First-principles data

Ru(C6H6)(chd) adsorbed on Al-terminated RuAl(100) precovered with 4.3 C2H5 per nm² (1.61 nm² cell, chd: 1,3-cyclohexadiene) was studied in rev-vdW-DF2, where its maximum Ru-C bond length within the adsorbate equals 2.26 angstrom and its maximum C-C bond length within the adsorbate equals 1.54 angstrom.